Computed values

With DFT-PBEsol, we obtain for NiSeO3 [Pnma, no. 62] ((001) plane strained biaxially by -4.5%) (remark: not the ground state) a cell volume per atom of 10.0 Å^3/atom.

With DFT-r2SCAN, we obtain for Sb5Ga3N4As4 [R3m, no. 160] a mass density of 5.434 g/cm³, a mean NN distance of 2.325 Å, an a of 3.842 Å, a unit-cell edge length c of 84.17 Å and an average distance from the Sb site to its first coordination shell of 2.442 Å.